We ran DFT-r2SCAN on Al5 Ge1 In2 Sb6 (P1, triclinic) (middle dopant pair) (remark: doubtful: the reference from which the result counts may be unsound) and found that its defect–defect interaction energy (negative if attractive) is 0.145 eV. When Zr2Co12GaSi6 (Pm) (far pair) is calculated with MACE-MPA-0 (machine-learned potential), the defect–defect interaction energy (negative if attractive) is 0.421 eV.